First-principles data

tetragonal GaNaTe2 (No. 115), -1% isotropic strain within the (001) plane / HLE17 / median energy of the optical transitions: 4.862 eV
AgCNS (C2/c), +1.5% uniaxial strain along [100] / DFT-r2SCAN / electron effective mass: 0.74 electron masses